{"formula": "indium arsenide (InAs)", "case": "neutral In vacancy defect, 32-atom cell", "xc": "HSEsol", "computed occupied-unoccupied gap [eV]": 0.000, "net magnetic moment of the simulation cell (spin only) [Bohr magnetons]": 3, "max. atomic spin moment m_s [Bohr magnetons]": 0.227}
{"formula": "lithium palladium hydride (Li2PdH4)", "sg": "I4/mmm", "xc": "DFT-HSE06", "computed band gap [eV]": 2.4}
{"formula": "CrCS", "sg": "Pmn2_1", "case": "(100) slab, 7.2 Å film", "xc": "DFT-PBEsol", "remark": "doubtful: the cell's symmetry or starting geometry may have kept it from a lower structure", "electronic density of states near the Fermi level (within about 0.2 eV) [states/eV per atom]": 0.491}
{"formula": "ordered WS1.5Se0.5", "sg": "Pmn2_1", "case": "neutral S vacancy defect (site 2 of 3), 24-atom cell, from the pure elements", "xc": "PET-OMAD-S+D3(BJ) (machine-learned potential)", "E_f [eV]": 3.7}
{"formula": "ordered Be5Hf0.5Zr0.5", "sg": "P6/mmm", "xc": "PET-OMAD-S (machine-learned potential)", "stiffness matrix element C44 [GPa]": 147.4, "max. Γ phonon freq. (computed cell) [cm^-1]": 721.5, "ΔH_mix relative to Be5Zr (P6/mmm) and Be5Hf (P6/mmm) [meV per atom]": 0.028, "VRH Poisson's ratio": 0.156, "longitudinal sound speed in the polycrystalline material [km/s]": 7.113, "transverse acoustic velocity v_T in polycrystalline form [km/s]": 4.542}
{"formula": "iron boride (Fe2B)", "sg": "I4/mcm", "case": "neutral Fe vacancy defect, 24-atom cell, Fe-rich", "xc": "DFT-r2SCAN", "remark": "doubtful: it includes the strain energy of another functional's geometry", "E_f [eV]": 1.8}
{"formula": "6H-CdI2", "sg": "P3m1", "case": "two-dimensional (2D) nanosheet, 2 layers", "xc": "DFT-HSE06", "ionization potential (IP) [eV]": 6.9}
{"formula": "ordered In0.5Ga0.5S0.75Te0.25", "sg": "Cm", "case": "two-dimensional (2D) nanosheet, 2 layers", "xc": "PBE+D3(BJ)", "mean nearest-neighbour (NN) spacing [Å]": 2.460, "height difference Δz between the highest and lowest atoms [Å]": 14.10, "average interlayer distance d [Å]": 8.332}